Computed values

- L12 AgPt3: EAM (force field) ΔH_mix from the Fm-3m end members Pt and Ag 137.7 meV atom⁻¹